magnesium scandium carbide (Mg2Sc6C) in Fm-3m, neutral point defect N_i, 36-atom supercell, referenced to the pure elements by PET-OMat-S (machine-learned potential) → formation energy -4.15 eV
tantalum vanadium nitride (Ta3VN4) in P-6m2, neutral point defect O_i, 32-atom supercell, referenced to the pure elements by PBEsol → formation energy 4.68 eV
intermetallic MgZr3Pd12 in P4/mmm, neutral point defect Vac_Pd (site 2 of 5), 32-atom supercell, referenced to the pure elements by r2SCAN-L (remark: doubtful: it includes the strain energy of another functional's geometry) → formation energy 2.04 eV
Ge5Se5Sn3Te3 in Pm, neutral point defect Vac_Sn (next to 3 Se), 32-atom supercell, referenced to the pure elements by HSE06 (remark: doubtful: it includes the strain energy of another functional's geometry) → formation energy 2.15 eV